Relaxed structures from a DFT study of these cases:
- an O vacancy with added 2 H near the interface of HfO2/SiO2 on Si(001)
- an O vacancy near the interface of HfO2/SiO2 on Si(001)

They can include metastable forms and reference structures, such as a clean host or a free molecule. Learned potentials proposed many of the starting structures, and made any amorphous part.

A periodic cell (H6Hf33O129Si122, charge +2), relaxed in r2SCAN:
290
Lattice="10.8885 0 0 0 10.8885 0 1.0762 -0.3654 37.9438" pbc="T T T"
O 2.849 2.734 0.139
O 8.31 8.116 0.197
Si 4.031 3.856 0.27
Si 9.456 9.269 0.25
Si 1.585 1.737 0.396
Si 1.997 7.046 0.36
Si 4.094 9.39 0.394
Si 7.508 1.8 0.548
Si 7.194 6.97 0.477
Si 9.176 3.58 0.583
Si 0.235 8.145 1.528
Si 2.817 0.052 1.591
Si 5.669 2.779 1.636
Si 8.478 0.021 1.698
Si 3.025 5.463 1.705
Si 5.623 8.196 1.719
Si 0.092 2.766 1.834
Si 8.3 5.383 1.779
Si 4.261 1.376 2.954
Si 1.553 4.158 3.049
Si 9.775 6.792 2.979
Si 1.522 9.532 2.979
Si 7.023 9.572 3.024
Si 6.92 4.102 3.142
Si 4.336 6.807 3.11
Si 9.775 1.297 3.175
Si 8.389 8.163 4.346
Si 5.617 0.023 4.362
Si 2.916 2.736 4.353
Si 8.34 2.704 4.423
Si 0.204 5.486 4.42
Si 2.902 8.189 4.367
Si 5.637 5.469 4.515
Si 0.247 10.837 4.473
Si 4.272 9.541 5.746
Si 1.594 1.373 5.771
Si 6.967 1.359 5.76
Si 4.238 4.081 5.775
Si 9.726 4.087 5.757
Si 1.555 6.844 5.76
Si 7.046 6.837 5.793
Si 9.72 9.496 5.769
Si 2.936 0.016 7.141
Si 8.346 -0.011 7.09
Si 0.201 2.725 7.122
Si 5.619 2.727 7.11
Si 8.386 5.443 7.144
Si 2.896 5.468 7.109
Si 5.644 8.19 7.127
Si 11.077 8.159 7.136
Si 9.697 1.346 8.457
Si 4.297 1.383 8.502
Si 1.556 4.115 8.477
Si 6.985 4.073 8.47
Si 4.269 6.803 8.476
Si 9.735 6.806 8.516
Si 1.547 9.526 8.475
Si 7.012 9.55 8.492
Si 11.035 -0.033 9.818
Si 8.316 2.683 9.828
Si 2.944 2.782 9.828
Si 5.633 5.435 9.829
Si 2.917 8.177 9.837
Si 5.672 0.035 9.852
Si 11.101 5.454 9.868
Si 8.35 8.166 9.856
Si 1.547 1.369 11.058
Si 9.674 4.071 11.131
Si 1.57 6.829 11.238
Si 6.956 6.811 11.194
Si 4.319 9.542 11.16
Si 6.995 1.357 11.298
Si 4.323 4.1 11.261
Si 9.682 9.515 11.255
Si 2.945 0.076 12.393
Si 11.032 2.658 12.392
Si 8.323 5.425 12.502
Si 3.009 5.54 12.593
Si 5.63 8.184 12.585
Si 11.076 8.176 12.612
Si 8.277 -0.09 12.68
Si 5.655 2.734 12.697
Si 1.57 4.025 13.627
Si 1.65 9.619 13.768
Si 4.248 1.286 13.946
Si 9.754 1.286 13.858
Si 9.605 6.799 13.916
Si 7.003 4.2 14.045
Si 4.284 6.936 14.078
Si 6.931 9.431 14.147
Si 11.027 5.268 14.917
Si 2.597 2.514 15.055
Si 8.608 2.85 15.112
Si 0.516 0.214 15.155
Si 6.06 6.003 15.328
Si 3.238 8.769 15.258
Si 5.064 10.386 15.273
Si 7.943 7.628 15.42
O 1.436 1.496 15.633
O 9.976 3.976 15.72
H 0.811 5.825 16.117
H 10.58 3.391 16.22
O 3.051 3.359 16.371
O 8.237 2.147 16.533
O 11.119 10.286 16.554
H 5.376 -0.063 16.664
O 2.4 8.659 16.708
O 5.389 5.687 16.798
O 8.609 7.808 16.979
H 9.473 5.557 17.185
Si 1.195 9.397 17.53
O 6.602 3.659 17.799
Si 2.688 3.386 17.944
Si 7.881 2.703 18.025
O 9.948 5.84 17.983
O 1.119 3.983 18.084
Si 5.442 4.758 18.115
O 11.061 8.254 18.119
Si 9.619 7.575 18.217
O 9.319 3.412 18.47
O 3.939 4.256 18.526
O 2.724 1.912 18.568
O 1.843 10.296 18.7
Si 10.593 4.37 18.793
O 7.39 1.552 18.998
O 6.034 5.596 19.344
Si 2.063 0.793 19.546
O 8.94 7.711 19.662
O 0.59 1.394 19.909
O 6.697 10.077 19.991
Si 7.544 0.556 20.276
O 10.752 4.843 20.27
O 9.16 0.329 20.357
O 2.935 0.579 20.869
Si 6.435 5.21 20.873
Si 10.395 1.086 21.062
O 7.874 4.523 21.076
Si 9.197 8.022 21.272
Hf 6.003 8.833 21.362
O 5.312 4.182 21.456
O 6.445 6.693 21.543
O 10.408 8.965 21.506
O 7.121 1.204 21.674
O 3.264 5.763 21.66
O 4.153 8.229 21.788
O 10.04 2.471 21.89
Hf 9.716 4.493 21.94
O 9.324 6.613 22.101
O 1.563 7.708 22.136
O 7.887 8.632 22.097
O 2.89 3.145 22.16
Si 3.908 4.382 22.209
O 11.003 0.295 22.332
Si 3.033 7.204 22.353
O 5.371 10.315 22.595
Hf 3.18 1.049 22.804
Hf 0.706 9.242 23.112
O 11.327 4.848 23.16
O 2.587 9.965 23.274
Hf 7.598 6.701 23.397
Hf 6.599 0.865 23.574
O 4.927 1.981 23.6
O 1.6 1.822 23.715
O 6.501 5.051 23.816
O 3.852 4.625 23.858
O 8.891 4.886 23.949
Hf 10.452 1.539 23.999
O 8.43 2.005 24.009
O 3.376 7.248 24.025
O 5.889 7.67 24.034
Hf 1.865 3.837 24.197
Hf 4.433 9.238 24.17
O 11.493 7.841 24.65
O 10.658 10.598 24.736
Hf 10.458 6.055 24.775
O 8.774 7.488 24.82
O 6.231 10.172 24.909
O 3.723 0.346 25.045
Hf 7.508 3.624 25.029
Hf 5.053 5.948 24.988
O 11.022 3.09 25.261
O 1.408 5.495 25.484
O 6.604 1.695 25.558
Hf 4.56 2.214 25.745
O 2.734 3.017 25.901
O 5.596 4.03 25.909
Hf 2.176 7.335 26.028
O 3.732 8.792 26.052
O 6.725 6.282 26.306
O 3.782 6.048 26.506
O 8.61 9.789 26.537
O 9.816 6.006 26.633
Hf 6.821 -0.241 26.792
O 1.463 0.789 26.841
Hf 8.313 7.61 26.822
Hf 10.528 10.431 26.808
O 8.011 3.775 26.906
O 1.29 9.129 26.875
Hf 3.019 10.489 26.932
O 9.93 1.468 27.02
Hf 0.948 2.726 27.184
O 4.707 0.885 27.347
O 6.515 8.81 27.565
Hf 6.525 4.932 27.899
O 9.98 7.96 28.04
O 1.969 6.921 28.077
O 7.279 1.145 28.2
O 10.399 3.923 28.21
O 2.259 3.798 28.32
Hf 8.888 2.502 28.389
O 4.924 3.666 28.424
Hf 3.391 5.479 28.502
O 8.03 6.192 28.551
Hf 9.963 5.858 28.781
O 5.239 6.389 28.846
O 2.771 9.745 28.878
O 10.63 10.349 28.875
Hf 0.844 8.522 28.993
Hf 5.611 1.896 29.215
O 0.931 1.877 29.335
O 7.312 3.487 29.402
Hf 5.774 8.331 29.403
O 5.423 10.489 29.649
O 3.74 1.52 29.89
O 11.089 6.939 30.117
Hf 2.36 2.976 30.209
O 9.29 1.896 30.276
O 2.922 5.114 30.38
O 7.389 8.203 30.375
Hf 3.627 10.378 30.53
Hf 10.907 0.499 30.596
O 9.543 4.686 30.737
O 4.408 8.48 30.889
O 0.911 9.372 30.892
O 5.855 2.52 31.234
Hf 7.934 3.259 31.406
O 1.949 0.874 31.596
O 1.055 3.701 31.649
Si 7.714 8.407 31.947
Si 10.579 4.519 31.96
O 3.501 3.385 32.072
O 7.069 4.939 32.071
O 9.175 7.843 32.207
Hf 11.166 7.877 32.154
O 9.882 0.104 32.276
O 2.398 7.221 32.258
O 7.465 9.957 32.306
Si 4.833 2.606 32.511
Hf 2.52 5.195 32.466
O 7.805 1.713 32.623
O 11.238 5.824 32.629
O 3.204 9.845 32.691
O 6.497 7.597 32.76
Si 8.406 0.253 32.919
O 4.263 1.117 32.866
O 4.718 5.951 32.942
Si 2.745 0.484 32.988
Hf 4.054 7.962 32.969
O 9.749 3.603 33.053
Si 6.369 5.944 33.092
O 5.44 3.319 33.844
O 11.194 8.731 33.937
O 1.919 0.787 34.305
O 2.431 5.202 34.423
O 8.257 0.071 34.541
O 7.177 5.837 34.505
Si 9.972 3.445 34.718
O 3.408 7.62 34.82
O 11.498 2.891 35.057
O 8.777 2.517 35.249
O 9.248 7.472 35.242
O 3.479 2.543 35.323
O 9.632 4.919 35.272
Si 1.946 1.966 35.43
Si 5.106 2.8 35.37
Si 2.431 6.456 35.441
Si 10.745 8.143 35.363
Si 7.802 1.247 35.55
O 6.189 1.572 35.519
Si 8.478 6.063 35.464
O 11.814 6.987 35.734
O 5.431 3.807 36.615
O 10.795 9.228 36.604
O 1.848 1.277 36.897
O 2.856 5.882 36.905
O 7.856 5.991 36.966
O 8.148 0.784 37.051
H 5.82 9.597 37.129
H 10.743 3.644 37.202
O 4.085 7.889 37.874

A periodic cell (H6Hf33O129Si122, charge +2), relaxed in r2SCAN:
290
Lattice="10.8885 0 0 0 10.8885 0 1.0762 -0.3654 37.9438" pbc="T T T"
O 2.86 2.755 0.179
Si 4.044 3.873 0.244
O 8.33 8.132 0.229
Si 9.475 9.282 0.217
Si 2.02 7.053 0.323
Si 1.597 1.749 0.385
Si 4.123 9.404 0.371
Si 7.529 1.812 0.515
Si 7.214 6.978 0.457
Si 9.206 3.599 0.558
Si 0.261 8.159 1.526
Si 2.846 0.066 1.592
Si 5.694 2.794 1.634
Si 8.497 0.039 1.696
Si 3.04 5.479 1.708
Si 5.646 8.212 1.72
Si 0.106 2.783 1.842
Si 8.331 5.392 1.777
Si 4.288 1.393 2.943
Si 1.575 4.171 3.039
Si 9.802 6.806 2.963
Si 1.545 9.547 2.967
Si 7.05 9.587 3.011
Si 6.942 4.117 3.131
Si 4.353 6.824 3.097
Si 9.791 1.312 3.171
Si 5.647 0.043 4.369
Si 8.36 2.724 4.436
Si 2.945 2.75 4.364
Si 0.225 5.501 4.428
Si 2.924 8.208 4.377
Si 8.419 8.178 4.354
Si 0.269 -0.04 4.475
Si 5.654 5.479 4.513
Si 4.3 9.561 5.741
Si 1.617 1.384 5.763
Si 6.994 1.375 5.765
Si 4.268 4.095 5.78
Si 9.747 4.106 5.758
Si 7.065 6.846 5.773
Si 1.582 6.856 5.76
Si 9.75 9.511 5.771
Si 8.378 0.008 7.11
Si 0.229 2.738 7.126
Si 5.649 2.741 7.136
Si 2.926 5.483 7.129
Si 5.675 8.2 7.127
Si 2.962 0.032 7.152
Si 8.395 5.461 7.152
Si 0.217 8.173 7.156
Si 4.323 1.391 8.512
Si 9.732 1.373 8.465
Si 1.579 4.123 8.475
Si 7.011 4.092 8.488
Si 4.311 6.821 8.479
Si 9.743 6.823 8.511
Si 1.583 9.543 8.484
Si 7.039 9.553 8.485
Si 11.069 -0.009 9.837
Si 2.968 2.796 9.845
Si 5.702 0.028 9.863
Si 8.361 2.714 9.86
Si 5.658 5.452 9.868
Si 11.099 5.452 9.859
Si 2.964 8.195 9.855
Si 8.378 8.19 9.879
Si 1.579 1.387 11.076
Si 9.705 4.1 11.184
Si 1.571 6.835 11.175
Si 7.004 6.825 11.215
Si 4.374 9.538 11.197
Si 7.036 1.353 11.275
Si 4.33 4.113 11.281
Si 9.713 9.549 11.267
Si 2.993 0.101 12.423
Si 11.075 2.668 12.451
Si 2.936 5.542 12.578
Si 8.381 5.492 12.578
Si 5.7 8.18 12.646
Si 11.125 8.181 12.582
Si 8.328 -0.041 12.716
Si 5.717 2.732 12.668
Si 1.542 4.059 13.717
Si 1.685 9.611 13.737
Si 9.788 1.332 13.924
Si 9.757 6.838 13.949
Si 4.304 1.327 13.952
Si 7.079 4.149 14.002
Si 4.22 6.95 14.008
Si 7.01 9.464 14.177
H 4.345 4.124 14.818
Si 2.627 2.53 15.104
Si 5.293 5.223 15.142
Si 10.965 5.198 15.107
Si 0.556 0.178 15.173
Si 8.75 2.976 15.225
Si 3.275 8.788 15.256
Si 5.111 10.41 15.268
Si 8.257 7.836 15.495
O 1.567 1.382 15.585
O 9.874 4.089 15.679
H 7.211 6.795 15.668
H 0.872 5.826 16.181
O 8.172 2.203 16.527
O 2.99 3.316 16.463
O 11.186 10.229 16.547
H 5.403 -0.052 16.664
O 5.258 5.542 16.742
O 2.471 8.653 16.695
O 8.884 8.105 16.989
Si 1.272 9.378 17.563
O 6.445 3.558 17.858
Si 7.836 2.738 18.034
Si 2.575 3.423 18.025
O 10.027 5.933 17.978
O 1.049 4.008 18.113
Si 5.338 4.707 18.136
Si 9.775 7.516 18.236
O 11.21 8.27 18.246
O 9.2 3.506 18.497
O 3.826 4.305 18.601
O 2.704 1.959 18.66
Si 10.478 4.525 18.682
O 1.972 10.318 18.663
O 7.419 1.523 18.978
O 5.989 5.597 19.306
Si 2.069 0.786 19.565
O 8.987 7.744 19.648
O 11.447 1.29 19.897
O 6.656 10.084 19.984
O 10.695 4.792 20.24
Si 7.52 0.557 20.267
O 9.121 0.281 20.418
Si 6.392 5.206 20.835
O 2.923 0.56 20.902
Si 10.376 1.048 21.063
O 7.828 4.534 21.093
Si 9.189 8.009 21.248
Hf 5.99 8.823 21.335
O 5.273 4.173 21.428
O 6.387 6.681 21.525
O 10.372 8.968 21.568
O 7.075 1.22 21.658
O 3.242 5.765 21.665
O 10.024 2.437 21.898
Hf 9.705 4.478 21.865
O 4.141 8.239 21.875
O 9.312 6.6 22.097
O 7.855 8.6 22.071
O 2.852 3.145 22.168
Si 3.882 4.375 22.198
O 1.543 7.708 22.15
O 11.019 0.291 22.343
Si 3.006 7.195 22.371
O 5.372 10.301 22.587
Hf 3.151 1.042 22.817
Hf 0.686 9.243 23.126
O 11.291 4.831 23.154
O 2.573 9.961 23.302
Hf 7.576 6.662 23.355
Hf 6.574 0.863 23.551
O 4.904 1.98 23.597
O 1.581 1.823 23.737
O 6.466 5.025 23.819
O 3.834 4.611 23.853
Hf 10.427 1.548 23.968
O 8.402 2 24.009
O 8.856 4.879 23.957
O 3.341 7.218 24.047
O 5.872 7.636 24.045
Hf 4.428 9.207 24.137
Hf 1.841 3.839 24.18
Hf 10.428 6.044 24.745
O 11.459 7.837 24.661
O 10.628 10.61 24.737
O 8.733 7.47 24.8
O 6.214 10.158 24.897
Hf 7.497 3.621 25.016
Hf 5.032 5.936 24.984
O 3.71 0.352 25.054
O 10.992 3.088 25.261
O 1.376 5.49 25.476
O 6.579 1.682 25.558
Hf 4.54 2.216 25.731
O 2.71 3.021 25.903
O 5.582 4.025 25.931
Hf 2.151 7.328 26.01
O 3.71 8.784 26.036
O 6.697 6.279 26.321
O 3.756 6.035 26.511
O 8.596 9.779 26.529
O 9.783 5.999 26.617
Hf 6.812 -0.24 26.762
Hf 8.291 7.598 26.791
Hf 10.513 10.43 26.788
O 1.446 0.787 26.852
O 7.989 3.764 26.91
O 1.271 9.129 26.868
Hf 3.01 10.486 26.903
O 9.916 1.463 27.029
Hf 0.929 2.726 27.154
O 4.682 0.897 27.356
O 6.492 8.815 27.558
Hf 6.501 4.924 27.89
O 9.966 7.95 28.025
O 1.933 6.909 28.072
O 7.259 1.135 28.198
O 10.381 3.918 28.21
O 2.232 3.797 28.322
Hf 8.867 2.5 28.373
O 4.895 3.667 28.448
Hf 3.369 5.48 28.486
O 8.014 6.177 28.553
Hf 9.946 5.86 28.746
O 5.214 6.391 28.85
O 2.763 9.723 28.86
O 10.611 10.341 28.875
Hf 0.828 8.52 28.969
Hf 5.588 1.883 29.195
O 0.917 1.872 29.354
O 7.287 3.473 29.404
Hf 5.763 8.329 29.384
O 5.396 10.478 29.654
O 3.723 1.507 29.907
O 11.059 6.946 30.12
Hf 2.351 2.972 30.195
O 9.264 1.885 30.277
O 2.899 5.122 30.381
O 7.378 8.21 30.369
Hf 3.593 10.361 30.51
Hf 10.89 0.497 30.579
O 9.525 4.666 30.748
O 4.397 8.469 30.891
O 0.926 9.369 30.881
O 5.85 2.494 31.239
Hf 7.92 3.244 31.382
O 1.938 0.864 31.612
O 1.052 3.696 31.654
Si 7.704 8.415 31.935
Si 10.572 4.509 31.956
O 3.498 3.387 32.07
O 7.069 4.928 32.079
Hf 11.155 7.869 32.11
O 9.164 7.859 32.218
O 9.877 0.094 32.279
O 2.387 7.219 32.26
O 7.447 9.963 32.311
Hf 2.507 5.191 32.439
Si 4.825 2.6 32.501
O 11.226 5.82 32.625
O 7.808 1.722 32.652
O 3.212 9.844 32.704
O 6.495 7.597 32.756
Si 8.403 0.253 32.91
O 4.252 1.131 32.916
O 4.718 5.947 32.947
Hf 4.054 7.959 32.936
Si 2.743 0.478 32.989
O 9.765 3.595 33.072
Si 6.367 5.945 33.08
O 5.438 3.323 33.839
O 11.211 8.716 33.921
O 1.923 0.78 34.32
O 2.421 5.195 34.418
O 8.261 0.064 34.544
O 7.181 5.842 34.504
Si 9.98 3.444 34.715
O 3.416 7.625 34.82
O 11.503 2.892 35.087
O 8.796 2.516 35.282
Si 5.111 2.801 35.349
O 9.636 4.914 35.293
O 9.261 7.471 35.258
Si 10.764 8.135 35.335
Si 1.952 1.967 35.423
O 3.486 2.546 35.358
Si 8.485 6.063 35.445
Si 2.44 6.459 35.41
Si 7.81 1.247 35.533
O 6.197 1.582 35.536
O 11.83 6.994 35.763
O 5.437 3.815 36.604
O 10.802 9.235 36.585
O 1.856 1.282 36.906
O 2.878 5.883 36.889
O 8.146 0.775 37.048
O 7.865 6.002 36.963
H 5.845 9.608 37.106
H 10.801 3.685 37.199
O 4.113 7.899 37.879

A periodic cell (H6Hf33O129Si122, charge +1, net moment 1 μB), relaxed in r2SCAN:
290
Lattice="10.8885 0 0 0 10.8885 0 1.0762 -0.3654 37.9438" pbc="T T T"
O 2.812 2.709 0.133
O 8.268 8.095 0.188
Si 3.993 3.831 0.277
Si 9.418 9.244 0.253
Si 1.548 1.711 0.394
Si 1.953 7.015 0.36
Si 4.047 9.36 0.383
Si 7.468 1.772 0.546
Si 7.155 6.947 0.473
Si 9.133 3.55 0.578
Si 0.189 8.111 1.522
Si 2.772 0.021 1.582
Si 5.626 2.745 1.631
Si 8.431 -0.008 1.694
Si 2.978 5.433 1.704
Si 5.574 8.165 1.706
Si 10.936 2.733 1.826
Si 8.254 5.352 1.769
Si 4.213 1.343 2.943
Si 1.502 4.126 3.041
Si 9.725 6.758 2.968
Si 1.474 9.499 2.968
Si 6.97 9.541 3.009
Si 6.873 4.071 3.132
Si 4.288 6.778 3.101
Si 9.728 1.266 3.169
Si 5.563 -0.013 4.347
Si 2.863 2.699 4.338
Si 8.331 8.126 4.325
Si 8.288 2.67 4.412
Si 0.148 5.451 4.408
Si 2.849 8.155 4.356
Si 5.583 5.432 4.501
Si 0.194 10.798 4.462
Si 6.911 1.322 5.742
Si 9.668 4.054 5.744
Si 1.498 6.807 5.745
Si 4.218 9.507 5.73
Si 9.656 9.454 5.745
Si 1.541 1.335 5.754
Si 4.182 4.044 5.756
Si 6.99 6.801 5.773
Si 8.284 -0.056 7.067
Si 2.879 -0.024 7.124
Si 5.559 2.687 7.089
Si 11.032 2.686 7.098
Si 2.834 5.424 7.088
Si 8.321 5.408 7.127
Si 5.585 8.15 7.104
Si 11.003 8.113 7.112
Si 9.637 1.306 8.422
Si 6.919 4.035 8.446
Si 4.205 6.764 8.445
Si 1.469 9.487 8.436
Si 4.24 1.345 8.483
Si 1.494 4.071 8.457
Si 9.67 6.76 8.504
Si 6.951 9.504 8.47
Si 10.975 -0.063 9.783
Si 5.611 -0.012 9.827
Si 8.258 2.641 9.786
Si 2.876 2.734 9.81
Si 5.559 5.392 9.802
Si 2.821 8.123 9.783
Si 8.288 8.127 9.84
Si 11.025 5.39 9.85
Si 1.473 1.331 11.046
Si 9.616 3.989 11.12
Si 4.196 9.507 11.085
Si 4.239 4.064 11.237
Si 1.491 6.776 11.201
Si 6.895 6.751 11.16
Si 9.63 9.495 11.22
Si 6.946 1.321 11.255
Si 2.864 0.032 12.373
Si 10.975 2.592 12.415
Si 8.268 5.366 12.472
Si 5.509 8.142 12.466
Si 8.264 -0.08 12.647
Si 5.591 2.689 12.634
Si 2.873 5.451 12.579
Si 11.007 8.136 12.563
Si 1.425 3.997 13.7
Si 9.592 6.735 13.845
Si 1.591 9.547 13.753
Si 9.731 1.242 13.936
Si 4.176 1.279 13.893
Si 6.808 9.427 13.942
Si 7.005 4.031 13.99
Si 4.181 6.88 13.982
Si 10.837 5.175 15.042
Si 6.08 5.941 15.004
Si 7.753 7.578 15.01
Si 2.542 2.485 15.058
Si 0.523 0.13 15.205
Si 8.71 2.899 15.204
Si 3.241 8.751 15.203
Si 5.033 10.379 15.174
O 1.512 1.355 15.668
O 9.782 4.059 15.68
H 0.74 5.842 16.101
O 3.054 3.334 16.36
H 5.399 -0.123 16.567
O 8.218 2.132 16.567
O 11.183 10.167 16.62
H 4.506 6.24 16.732
O 2.527 8.639 16.717
O 5.342 5.747 16.752
H 9.445 9.102 16.947
O 9.072 8.256 17.235
Si 1.375 9.394 17.61
O 6.576 3.692 17.717
Si 2.65 3.458 17.923
Si 7.917 2.777 18.022
O 1.135 4.048 18.082
Si 5.452 4.74 18.147
O 10.14 5.981 18.053
Si 9.962 7.547 18.411
O 11.403 8.3 18.442
O 9.281 3.538 18.486
O 3.907 4.394 18.458
O 2.093 10.412 18.633
O 2.823 2.045 18.651
Si 10.57 4.542 18.691
O 7.401 1.683 19.069
O 6.068 5.604 19.337
Si 2.182 0.866 19.554
O 9.123 7.692 19.799
O 0.671 1.366 19.904
O 6.761 10.148 20.026
Si 7.597 0.641 20.301
O 10.784 4.761 20.26
O 9.212 0.395 20.377
O 3.036 0.633 20.892
Si 6.464 5.24 20.886
Si 10.479 1.115 21.065
O 7.902 4.576 21.128
O 5.323 4.215 21.443
Si 9.263 8.032 21.374
Hf 6.063 8.878 21.367
O 6.46 6.72 21.549
O 7.176 1.252 21.72
O 3.292 5.809 21.672
O 10.395 9.052 21.672
O 4.211 8.268 21.831
O 10.097 2.479 21.927
Hf 9.786 4.515 21.896
O 1.606 7.774 22.145
O 7.907 8.617 22.149
O 2.91 3.184 22.176
Si 3.927 4.421 22.214
O 9.413 6.633 22.224
O 11.13 0.352 22.338
Si 3.069 7.251 22.368
O 5.438 10.336 22.619
Hf 3.223 1.089 22.823
O 11.353 4.86 23.183
Hf 0.768 9.298 23.169
O 2.663 10.007 23.303
Hf 7.622 6.692 23.417
Hf 6.639 0.89 23.602
O 4.964 2.009 23.628
O 1.659 1.858 23.765
O 6.511 5.051 23.829
O 3.878 4.657 23.864
Hf 10.494 1.584 23.983
O 8.467 2.023 24.048
O 8.908 4.895 24.003
O 3.398 7.274 24.044
O 5.918 7.669 24.076
Hf 1.901 3.87 24.22
Hf 4.485 9.254 24.184
O 11.522 7.873 24.675
O 10.69 10.642 24.744
Hf 10.473 6.084 24.768
O 8.782 7.505 24.846
O 6.274 10.182 24.931
Hf 7.546 3.647 25.043
Hf 5.078 5.963 25.006
O 3.772 0.373 25.091
O 11.051 3.108 25.281
O 1.424 5.523 25.498
O 6.632 1.705 25.593
Hf 4.591 2.234 25.779
O 2.769 3.051 25.931
O 5.628 4.051 25.936
Hf 2.199 7.355 26.04
O 3.758 8.81 26.068
O 6.747 6.294 26.329
O 3.799 6.06 26.522
O 9.842 6.027 26.641
O 8.645 9.803 26.559
Hf 6.859 -0.223 26.808
Hf 8.335 7.62 26.836
Hf 10.56 10.458 26.812
O 1.495 0.807 26.859
O 8.034 3.787 26.933
O 1.314 9.149 26.893
Hf 3.053 10.506 26.948
O 9.958 1.487 27.049
Hf 0.967 2.742 27.188
O 4.735 0.904 27.386
O 6.535 8.829 27.582
Hf 6.542 4.938 27.909
O 1.99 6.937 28.093
O 9.998 7.967 28.065
O 7.307 1.152 28.231
O 10.423 3.937 28.226
O 2.27 3.812 28.339
Hf 8.91 2.52 28.407
O 4.937 3.671 28.434
Hf 3.406 5.49 28.51
O 8.05 6.195 28.566
Hf 9.982 5.871 28.784
O 5.252 6.398 28.86
O 2.793 9.754 28.898
O 10.65 10.361 28.883
Hf 0.86 8.533 29.004
Hf 5.628 1.903 29.227
O 0.942 1.885 29.35
O 7.319 3.489 29.42
Hf 5.779 8.339 29.409
O 5.442 10.499 29.677
O 3.753 1.528 29.907
O 11.109 6.943 30.133
Hf 2.371 2.982 30.217
O 9.305 1.909 30.297
O 2.94 5.123 30.392
O 7.391 8.193 30.381
Hf 3.646 10.388 30.546
Hf 10.916 0.507 30.604
O 9.543 4.694 30.746
O 4.418 8.485 30.905
O 0.912 9.378 30.906
O 5.856 2.528 31.251
Hf 7.939 3.263 31.416
O 1.955 0.875 31.604
O 1.056 3.71 31.652
Si 10.579 4.523 31.965
Si 7.713 8.404 31.951
O 3.496 3.385 32.086
O 7.066 4.944 32.07
O 9.173 7.84 32.214
Hf 11.164 7.88 32.156
O 9.883 0.102 32.282
O 2.393 7.227 32.267
O 7.464 9.956 32.3
Si 4.83 2.609 32.52
Hf 2.516 5.199 32.464
O 7.803 1.71 32.628
O 11.235 5.827 32.641
O 3.209 9.847 32.707
O 6.497 7.599 32.769
Si 8.405 0.249 32.917
O 4.263 1.118 32.877
O 4.713 5.952 32.942
Si 2.745 0.485 32.996
Hf 4.051 7.962 32.976
O 9.746 3.601 33.055
Si 6.363 5.945 33.09
O 5.431 3.325 33.856
O 11.182 8.732 33.944
O 1.906 0.78 34.305
O 2.427 5.191 34.422
O 8.246 0.06 34.537
O 7.165 5.827 34.504
Si 9.959 3.436 34.719
O 3.401 7.608 34.828
O 11.485 2.885 35.056
O 8.764 2.506 35.246
O 9.235 7.459 35.239
O 3.464 2.532 35.324
O 9.618 4.909 35.276
Si 1.93 1.957 35.43
Si 5.09 2.792 35.375
Si 2.419 6.443 35.441
Si 10.73 8.133 35.363
Si 7.786 1.235 35.544
O 6.174 1.563 35.513
Si 8.463 6.051 35.464
O 11.802 6.977 35.727
O 5.407 3.791 36.625
O 10.769 9.21 36.609
O 1.82 1.259 36.889
O 2.826 5.851 36.902
O 8.124 0.762 37.042
O 7.828 5.972 36.958
H 5.769 9.565 37.114
H 10.698 3.607 37.195
O 4.034 7.861 37.867
